Simulation summary

calcium osmium hydride Ca2OsH6 [#225] / r2SCAN meta-GGA / per-atom electron population of the occupied Os(5d) states 7.6 / VBM-referenced center of mass of the occupied Os 5d partial DOS -1.04 eV / per-atom electron population of the occupied H(1s) states 1.3 / VBM-referenced center of mass of the occupied H 1s partial DOS -3.15 eV
SrPbI4 [P2/m] / r²SCAN+rVV10 / volume 44 A^3/atom
intermetallic Y4PtIn12 [#229] / r2SCAN meta-GGA / unscreened Drude plasma frequency ħω_p 3.16 eV / lowest-energy plasmon 12.14 eV / −ε′/ε″ (633 nm) 0.22 / total solar absorptance of an opaque surface 33 % / VLT (10 nm film) 17 % / average imaginary part of the interband relative permittivity (800–2500 nm) 57
C10H8Br2CuN2 [C2/c] / r²SCAN+rVV10 / Cu quadrupolar coupling magnitude 49.1 MHz / maximum copper nuclear quadrupole resonance (NQR) frequency 24.5 MHz / zz component of the Br electric-field-gradient tensor in its principal axis system 27.4 ×10²¹ V/m² / ηQ(Br) 0.35 / Br quadrupolar coupling magnitude 204 MHz / maximum bromine nuclear quadrupole resonance (NQR) frequency 104 MHz